Computed values

We ran PBEsol on Ta5V3N6 in C2/m and found that its heat of formation is -1.10 eV atom⁻¹.
We ran HSE06 on In5N2P2Sb in I-4m2 (remark: doubtful: it includes the strain energy of another functional's geometry) and found that its heat of formation is 0.07 eV atom⁻¹.
When Rh2In3 in P-3m1 is calculated with r2SCAN, the heat of formation is -0.46 eV atom⁻¹.
When MnPd3PtNi3 in P-4m2 is calculated with LDA (remark: doubtful: it includes the strain energy of another functional's geometry), the heat of formation is 0.02 eV atom⁻¹.
When Tl2Ga2Se3S in Fmm2 is calculated with mBEEF (remark: doubtful: it includes the strain energy of another functional's geometry), the heat of formation is -0.59 eV atom⁻¹.
When MnPd2Li in Fm-3m is calculated with PBEsol, the heat of formation is -0.28 eV atom⁻¹.
We ran r2SCAN on Ti3MoCo2Si2Ge in Ima2 and found that its heat of formation is -0.67 eV atom⁻¹.
When In3GaTeS3 in Pm is calculated with MS-PBEl (remark: doubtful: it includes the strain energy of another functional's geometry), the heat of formation is -0.39 eV atom⁻¹.
We ran PBEsol on Sr4TaSbN2O6 in Amm2 and found that its heat of formation is -2.30 eV atom⁻¹.
When δ-Pd2Al3 in P-3m1 is calculated with TPSS (remark: doubtful: it includes the strain energy of another functional's geometry), the heat of formation is -0.72 eV atom⁻¹.
We ran RPA@r2SCAN on AgCuCoSn in Pmmm and found that its heat of formation is 0.14 eV atom⁻¹.
When Ni2NbGe2 in I4/mmm is calculated with RPA@r2SCAN, the heat of formation is -0.26 eV atom⁻¹.
When Pb2Zr3O8 in C2/m is calculated with PBEsol, the heat of formation is -2.75 eV atom⁻¹.
We ran HSE06 on MoNi2 in P6/mmm (remark: doubtful: it includes the strain energy of another functional's geometry) and found that its heat of formation is 0.12 eV atom⁻¹.
When carbon ditelluride in P4_2/mnm is calculated with r2SCAN+D3(BJ), the heat of formation is 1.14 eV atom⁻¹.
When Mg6SnSSe6 in R3m is calculated with SevenNet-0 (machine-learned potential), the heat of formation is -1.11 eV atom⁻¹.
When Ge3Cl4Br2 in P-3m1 is calculated with SCAN+rVV10, the heat of formation is -0.83 eV atom⁻¹.
When MnPtAu2 in P4/mmm is calculated with PBEsol (remark: not the ground state), the heat of formation is -0.12 eV atom⁻¹.
When CdGeAl2O5 in P3m1 is calculated with r2SCAN+rVV10, the heat of formation is -2.07 eV atom⁻¹.
When TaAsSe in P4/nmm is calculated with RPA@r2SCAN, the heat of formation is -0.29 eV atom⁻¹.
We ran AM05 on V2GaGe in P6_3/mmc and found that its heat of formation is 0.07 eV atom⁻¹.
We ran LDA on C28H14I2N4 in P-1 (remark: doubtful: it includes the strain energy of another functional's geometry) and found that its heat of formation is 0.06 eV atom⁻¹.
We ran PET-OMat-S (machine-learned potential) on Ti3Nb3Au2 in R32 and found that its heat of formation is -0.25 eV atom⁻¹.
We ran PET-OMat-S (machine-learned potential) on Nb2CrFe3 in P6_3/mmc and found that its heat of formation is -0.11 eV atom⁻¹.
We ran rVV10 on Sn2VMo2S10 in P-3m1 and found that its heat of formation is -0.59 eV atom⁻¹.
We ran r2SCAN+D3(BJ) on lutetium disilicide in I4_1/amd and found that its heat of formation is -0.49 eV atom⁻¹.
We ran r2SCAN on WIr2Ga in P4/mmm and found that its heat of formation is -0.40 eV atom⁻¹.
When Sc4SiSe3 in Cmmm is calculated with MS2 (remark: doubtful: it includes the strain energy of another functional's geometry), the heat of formation is -1.50 eV atom⁻¹.
When BaAg2SnSe4 in I-42m is calculated with LDA (remark: doubtful: it includes the strain energy of another functional's geometry), the heat of formation is -0.66 eV atom⁻¹.
When Ti2Nb2C3 in R-3m is calculated with r2SCAN, the heat of formation is -0.83 eV atom⁻¹.
When C12H32N2Se9 in C2 is calculated with HSE06+D3(BJ), the heat of formation is -0.08 eV atom⁻¹.
We ran MACE-MPA-0 (machine-learned potential) on Ta2Mn2Cr3Ru in Pmmm and found that its heat of formation is -0.01 eV atom⁻¹.